Simulation summary

r2SCAN on HSE06 geometries gives a defect pair of a Ge dopant on a Zr site and a La dopant on a Zr site in m-zirconium oxide (charge 0, spin 1/2, about C1 symmetry, nucleus: O with 3 Zr at 2.05 to 2.17 Å, 2.7 Å from the atom with the most spin) (remark: a lower, rearranged state exists; in a test radical the isotropic part was over 25% off the all-electron value) an a$_{iso}$(¹⁷O) of -4.23 MHz and an anisotropic part b of the ¹⁷O hyperfine interaction (A∥ = a$_{iso}$ + 2b) of -4.01 MHz.

r2SCAN+rVV10 gives one CH4 molecule in amorphous As2Se3 (at one cell's bottleneck, centred 2.2 Å from the nearest atom of the undisturbed glass, closest contact H to As 2.57 Å) (remark: not checked against measurements; a learned potential made the glass; one of the path's saddles is unconfirmed, so the barrier may be too low; a lower path may be missing) an energy barrier for permeation from the gas phase to the highest saddle point on the most favourable path through the glass of 1.12 eV, a diffusion activation energy E$_D$ (maximum along the most favourable pathway through the glass, measured from the most stable site) of 1.24 eV and a change in the permeation barrier due to zero-point motion of 0.07 eV.